Q: What does GGA-PBEsol give for V_O⁰ (site 1 of 2) in ordered Al₁.₅Ga₀.₅O₃ in R3, #146 (calculated in a cell of 40 atoms)?
A: The mean outward shift of the defect site's first shell of neighbours is -0.032 Å and the largest shift of a host atom is 0.151 Å.

Task: estimate the PBE+D3(BJ) result for V_Ga⁰ (site 4 of 4) in ordered In₀.₅Ga₀.₅S₀.₅Te₀.₂₅Se₀.₂₅ in P31m, #157 (calculated in a cell of 24 atoms).
Answer: mean outward shift of the defect site's first shell of neighbours 0.155 Å and largest shift of a host atom 0.632 Å

Task: estimate the GGA-PBE result for V_As⁰ (next to 2 Al and 2 In) in In₂AlAs₃ in I4̄m2, #119 (calculated in a cell of 30 atoms).
Answer: mean outward shift of the defect site's first shell of neighbours -0.057 Å and largest shift of a host atom 0.583 Å

Task: estimate the r2SCAN+D3(BJ) result for a neutral W vacancy in WMoS2Se2 in Cm (36-atom cell).
Answer: mean outward shift of the defect site's first shell of neighbours 0.014 Å and largest shift of a host atom 0.135 Å

Q: What does r2SCAN+rVV10 give for a neutral H vacancy in CdH2O2 in P-3m1 (30-atom cell)?
A: The mean outward shift of the defect site's first shell of neighbours is -0.003 Å and the largest shift of a host atom is 0.367 Å.

Q: What does GGA-PBE give for a neutral Ga-on-Sb antisite (next to 3 Al and 1 Ga) in GaAlSb2 in R3m (28-atom cell)?
A: The mean outward shift of the defect site's first shell of neighbours is -0.152 Å and the largest shift of a host atom is 0.214 Å.

Q: What does GGA-PBEsol give for Te_Sc⁰ (10-fold site) in ScCoTe in P4̄3m, #215 (calculated in a cell of 24 atoms)?
A: The mean outward shift of the defect site's first shell of neighbours is -0.007 Å and the largest shift of a host atom is 0.032 Å.

Q: What does GGA-PBEsol give for V_P⁰ in MoNiP₂ in P3̄m1, #164 (+0.8% biaxial strain in the (0001) plane of the ordered structure, 36-atom supercell)?
A: The mean outward shift of the defect site's first shell of neighbours is 0.102 Å and the largest shift of a host atom is 0.186 Å.